rev-vdW-DF2//r2SCAN+rVV10 predicts that the reaction O-ZnCl* + H → O-Zn* + HCl (ligand's removal by a hydrogen atom; following O-H* + ZnCl2 → O-ZnCl* + HCl; the grafted Zn is bonded to one O and one OH of the surface) on α-cristobalite SiO2(101) with 4.9 single silanols per nm² (1.63 nm² cell) (remark: not checked against measurements) has an activation energy from the adsorbed state of 0.16 eV, an E$_{TS}$ relative to separated reactants of 0.12 eV, a reverse reaction barrier relative to the adsorbed product state of 0.61 eV and an energetic span δE, max(E$_{j}$ − E$_{i}$) with state j after state i, desorption included of 0.54 eV.